First-principles data

r²SCAN gives Al-substituting W at the [001] symmetric tilt Σ5 (310) grain boundary in CsCl-type RuAl (substituting for Al 3.2 Å from the boundary plane, one solute atom per 0.84 nm²) (remark: not checked against measurements) a segregation energy from a substitutional site in bulk RuAl (negative if bound) of 0.47 eV.